We ran PET-OMAD-S (machine-learned potential) on cubic NiHfGe (space group F-43m) and found that its shear modulus (VRH average) is 72.99 GPa, its Hill-averaged Young's modulus is 187.7 GPa, its second-order elastic constant C11 is 246.1 GPa, its second-order elastic constant C12 is 96.29 GPa, its second-order elastic constant C44 is 71.74 GPa and its isotropic Poisson ratio (VRH) is 0.286.